{"formula": "NbSe2Br2", "sg": "C2/m", "xc": "optB86b-vdW", "ρ_calc [g cm⁻³]": 5.32, "signed distance to the hull of all other phases (positive above) [meV/atom]": -16}